Calculated properties

## sphalerite-structure Al0.67Sc0.33N:(Ca,Si) with 8.33 at.% Ca and 8.33 at.% Si relative to all cations, stress-free, Al24Sc16Si4Ca4N48 SQS supercell, one configuration
PBEsol results
remark: not checked against measurements
lattice constant a: 4.580 Å

## Mg/Ge co-substituted AlN in the layered hexagonal phase, kept flat, with cation-site fractions of 25% and 25%, respectively, stress-free, Al24Mg12Ge12N48 SQS supercell, one configuration
r2SCAN+rVV10 results
remark: not checked against measurements
lattice constant a: 3.352 Å
lattice constant c: 4.270 Å